Calculated properties

compound & symmetry & case & method & result \\
\hline
ZrGe3O8 & C222 & - & MACE-MPA-0 (machine-learned potential) & cell volume per atom 11.9 A^3/atom \\
InBN2 & R32 & - & DFT (LDA) & average DOS within approximately ±0.4 eV of the Fermi level 0.133 states/eV per atom \\
ScGaLu$_2$S$_6$ & P$\bar{6}$m2 & - & MACE-MPA-0 (machine-learned potential) & lowest optical phonon frequency at Γ (imaginary shown as negative) -94.53 1/cm \\
FeV$_3$ & Fm$\bar{3}$m & in the V$_3$Mo lattice & DFT-PBEsol & average DOS within approximately ±0.2 eV of the Fermi level 0.816 states/eV per atom; average Fermi velocity 3.322 10⁵ m/s; maximum spin magnetic moment on a single atom 0.001 μ_B \\
RuW & P4/mmm & in the NbRu lattice & PW91 & average DOS within approximately ±0.2 eV of the Fermi level 1.394 states/eV per atom; average Fermi velocity 3.983 10⁵ m/s \\
WSi & Cmmm & in the TiSi lattice & optB88-vdW & calculated band gap 0.00 eV \\
MgZnAl4O8 & F-43m & +0.75% biaxial strain in the (111) plane & DFT-PBEsol & cell volume per atom 9.6 A^3/atom \\
MoWS$_2$Te$_2$ & P$\bar{6}$m2 & - & r2SCAN+rVV10 & cell volume per atom 21.6 A^3/atom \\
MnNiAgGe & F-43m & - & AM05 & formation enthalpy 0.11 eV per atom \\
AlBN$_2$ & P3m1 & -3% (0001) biaxial strain & PET-MAD-S 1.6 (machine-learned potential) & strain energy 31.11 meV atom⁻¹; average of the two in-plane principal stresses (tension taken as positive) -21.60 GPa \\
PtIrW$_2$ & Pmm2 & - & DFT-PBE & cell volume per atom 15.3 A^3/atom \\
ordered AlSb$_{0.75}$P$_{0.25}$ & P$\bar{4}$3m & -3% (001) biaxial strain & PET-OMat-S+D3(BJ) (machine-learned potential) & cell volume per atom 25.8 A^3/atom \\